Task: estimate the r²SCAN result for CrAg8 (I4/mmm).
Answer: chromium 3d occupation number per atom 5.0, occupied Cr 3d band centre relative to E_F -1.47 eV, silver 4d occupation number per atom 9.9 and occupied Ag 4d band centre relative to E_F -4.84 eV

Q: What does r²SCAN give for Nb2V3Mn (R-3m)?
A: The average net Bader charge per Nb atom is 0.54 e, the average net Bader charge per V atom is 0.07 e and the average net Bader charge per Mn atom is -1.29 e.

Q: What does r²SCAN give for Ca3CuGe3 (C2/m)?
A: The intraband plasma frequency is 2.62 eV, the √⟨v_F²⟩ is 4.92 ×10⁵ m/s, the bulk resistivity × electron mean free path is 36.8 ×10⁻¹⁶ Ω m², the plasma frequency along the direction where it is lowest is 1.60 eV, the highest plasma frequency ω_p in any direction is 3.58 eV and the product of bulk resistivity and mean free path (ρ_0λ) along the optimal axis is 21.5 ×10⁻¹⁶ Ω m².

Q: What does r²SCAN give for Zr5NbFe4 (P4/mmm)?
A: The density of states at the Fermi level is 0.64 per eV per atom.

Q: What does r²SCAN give for Ba2Ca2Mg15 (R-3m)?
A: The ε_2^inter(0.5 eV) is 108, the ε_2^inter(0.75 eV) is 69, the ε_2^inter(1 eV) is 50, the ε_2^inter(1.25 eV) is 33, the ε_2^inter(1.5 eV) is 22 and the ε_2^inter(2 eV) is 10.

Task: estimate the r²SCAN result for Cr(Se2O5)(SeO4) (Cc).
Answer: chromium site moment 1.66 μ_B

Task: estimate the r²SCAN result for Rb3TcH8 (I-42m).
Answer: bulk modulus K 24 GPa

Q: What does r²SCAN give for Ta3Se4 (P6_3/m)?
A: The single-crystal elastic constant C11 is 120 GPa, the single-crystal elastic constant C12 is 42.2 GPa, the single-crystal elastic constant C13 is 66.6 GPa, the single-crystal elastic constant C33 is 196 GPa and the single-crystal elastic constant C44 is 68.2 GPa.